First-principles data

crystal  case  theory  remark  result
bare NiAl(110)  surface Ni atom (bonded to 6 Al and 4 Ni, and to Sn of the adsorbate; 0.2 Å below the adsorbate-free surface's top heavy atom) beside reacted SnCl4 (split into Cl3Sn (on Al and Ni) and Cl (on Al and Ni)), coverage 1.08 per nm²  r2SCAN on r2SCAN+rVV10 geometries  other products may be lower  Bader atomic charge q(Ni) in the electronic ground state -1.99 e; Bader charge on Ni in the core-hole state, including the charge of the hole -1.22 e
an extra Ni atom in amorphous Si3N4  charge 0, mean over cells  r2SCAN meta-GGA  a learned potential made the glass; the guest binds to a flaw of the glass in some cells  Bader charge of Ni at the start of migration 0.23 e; net spin moment at the start of migration 0.5 μ_B; minimum Ni–neighbour separation at the beginning of the migration path 1.95 Å; distortion energy of the amorphous matrix in the initial state of migration 2.52 eV